DFT-PBE run on Li2PdH4 (I4/mmm), biaxial ε∥ = -1.5%, (001) plane finished: strain energy = 1.509 meV per atom, mean in-plane stress σ∥ (positive = tensile) = -1.428 GPa
PET-MAD-S 1.6 (machine-learned potential) run on Ge2SSe, sheet, +1.2% biaxial strain in its plane (remark: doubtful: it relaxed to a cell whose proportions differ from the given one's by over 8%) finished: strain energy = 1.551 meV per atom, mean in-plane stress (σxx + σyy)/2 (negative in compression) = 0.485 N/m
DFT-PBE run on Cu2AlGaO4 (P-3m1), -2.4% biaxial strain in the (10-10) plane, other dimensions held finished: strain energy = 19.78 meV per atom, mean in-plane stress σ∥ (positive = tensile) = -12.50 GPa
CHGNet 0.3.0 (machine-learned potential) run on ordered Hg0.5Zn0.5Se0.25S0.25Te0.5 (P3m1), +3% [0001] uniaxial strain finished: strain energy = 2.490 meV per atom, uniaxial stress (tension positive) = 0.915 GPa